HSE06 run on monoclinic Ag4TiTe3S (space group Cm, no. 8) finished: calculated band gap = 1.63 eV
PBEsol run on trigonal Al2B (aluminum boride) (space group P-3m1, no. 164) finished: density = 2.832 g/cm³, mean distance to the nearest neighbour = 2.288 Å, lattice constant a = 2.961 Å, lattice constant c = 10.00 Å, mean distance from the Al site to its first shell of neighbours = 2.719 Å
PBEsol run on trigonal CdHg2Se3 (cadmium mercury selenide) (space group P3m1, no. 156) (remark: without LO-TO splitting) finished: highest zone-center phonon frequency = 182 cm-1
r²SCAN+D3(BJ) run on trigonal Sn3GeS2Se6 (space group P3m1, no. 156), -0.8% equibiaxial strain in (0001) finished: volume = 24.4 Å³/atom
Tersoff (force field) run on rhombohedral Ge5Si3 (space group R3m, no. 160), +2.4% uniaxial strain parallel to [11-20] finished: lowest optical phonon at the zone centre (negative if imaginary) = 77.32 cm⁻¹
PBEsol run on rhombohedral CsNa2LaI6 (cesium sodium lanthanum iodide) (space group R3, no. 146) finished: formation energy = -1.59 eV/atom
vdW-DF-C09 run on trigonal intermetallic ZrTi (space group P-3m1, no. 164), superlattice, 2/2 stacking finished: calculated band gap = 0.00 eV
SevenNet-l3i5 (machine-learned potential) run on rhombohedral intermetallic Nb2RuMo4 (space group R3m, no. 160) (remark: without LO-TO splitting) finished: highest zone-center phonon frequency = 221 cm-1